According to r2SCAN ΔSCF, the Lu_Hf–Y_Hf pair in monoclinic hafnia (charge 0, atom: O with 1 O at 1.50 Å, 1 Hf at 2.20 Å, 1 Lu at 2.20 Å and 1 Y at 3.02 Å, 2.2 Å from the defect) (remark: such values missed their lab check) has an initial-state part of the O 1s shift (relative to the same site in the perfect crystal) of 2.44 eV.